Computed values

Q: What does DFT-r2SCAN give for an O atom (bonded to 1 In and 2 Ga; 3.83 Å from the defect) at an O vacancy (charge 0; the missing O was bonded to 2 Ga and 1 Zn; nearest metals Zn at 1.6 Å, Ga at 1.7 Å, Ga at 2.3 Å, Ga at 2.8 Å and Zn at 3.7 Å) in amorphous oxide with a metal composition of In:Ga:Zn = 1:2:1 (remark: such values missed their lab check; a learned potential made the glass)?
A: The oxygen-17 quadrupolar coupling C_Q is 5.41 MHz and the EFG tensor asymmetry is 0.14.

Task: estimate the DFT-HSE06 result for the complex formed by calcium replacing zirconium and titanium replacing zirconium (Ca$_\text{Zr}$–Ti$_\text{Zr}$) in monoclinic zirconia (space group P2$_{1}$/c) (in its lowest form at each charge) (remark: the pair may not be bound; not checked against measurements).
Answer: trap level E$_{t}$ − E$_{v}$ (-2/-3) 4.36 eV, dε(-2/-3)/dP, referenced to the VBM 17 meV/GPa and d[E$_{C}$ − ε(-2/-3)]/dP -21 meV/GPa